As3 Ho2 O12 Tl1 (Fddd) by G0W0 from r²SCAN, before the exciton (remark: 4f levels left out) => calculated QP gap Eg (G₀W₀, no e–h interaction) 4.88 eV
O3 Sn1 Zr1 (P2₁/c) by G0W0 from r²SCAN, before the exciton => calculated QP gap Eg (G₀W₀, no e–h interaction) 3.71 eV
Ga1 N11 P6 (Cm) by G0W0 from r²SCAN, before the exciton => calculated QP gap Eg (G₀W₀, no e–h interaction) 3.71 eV